Simulation summary

Formula  Space group  Case  Method  Remark  Substitution energy [eV]
Hf2Zr2N3  P-1, No. 2  O substituting for N (next to 2 Hf and 4 Zr), substituted fraction x = 1/12  DFT-PBEsol  -  -1.28
MgHg3Te4  P-43m, No. 215  Ga substituting for Hg, substituted fraction x = 1/12  r2SCAN+SOC  doubtful  0.07
Nb4WC2N3  P-6m2, No. 187  Hf substituting for W, substituted fraction x = 1/4  r2SCAN+SOC  -  -2.79
Pb5Sn3S4Se4  Pmm2, No. 25  Al substituting for Sn (site 3 of 3), substituted fraction x = 1/6  DFT (LDA)  doubtful: it includes the strain energy of another functional's geometry  -0.17
InGaAsSb  P3m1, No. 156  Cd substituting for In, substituted fraction x = 1/9  SCAN+rVV10  doubtful: it includes the strain energy of another functional's geometry  0.54
InGa3N2As2  Pm  Sn substituting for As (next to 3 Ga and 1 In), 1 in 8  DFT-HSE06  doubtful: it includes the strain energy of another functional's geometry  2.19
Cu2SiSe3  Imm2  Sb substituting for Se (next to 3 Cu and 1 Si), 1 in 15  DFT-HSE06  -  2.09
Ca3MgN  Pm-3m, No. 221  Fe substituting for Mg, substituted fraction x = 1/8  vdW-DF-cx  doubtful: it includes the strain energy of another functional's geometry  2.25
spinel ZnGa2O4  Fd-3m, No. 227  Pb substituting for Ga, substituted fraction x = 1/8  DFT-PBEsol  -  4.35
MgCd3SeTe3  Amm2  Cl substituting for Se, 1 in 4  AM05  doubtful: it includes the strain energy of another functional's geometry  0.61
UCo3  C2/m, No. 12  Ni substituting for Co (site 1 of 3), substituted fraction x = 1/27  rVV10  doubtful: it includes the strain energy of another functional's geometry  -0.05
Hf3Ge2  P4/mbm, No. 127  Ir substituting for Ge, substituted fraction x = 1/12  DFT-PBEsol  -  0.68
Ti3AlC  Pm-3m, No. 221  Ge substituting for Ti, substituted fraction x = 1/24  r2SCAN+SOC  -  3.13
SnSi4CGe4  I-4m2  P substituting for C, 1 in 5  DFT-r2SCAN  -  -3.15
Sr4PdZn3  Pmm2, No. 25  Au substituting for Zn (site 3 of 3), substituted fraction x = 1/12  DFT-r2SCAN  -  -1.27
In4AlAs4Sb  I-4m2, No. 119  Ga substituting for Al, substituted fraction x = 1/5  mBEEF  doubtful: it includes the strain energy of another functional's geometry  0.52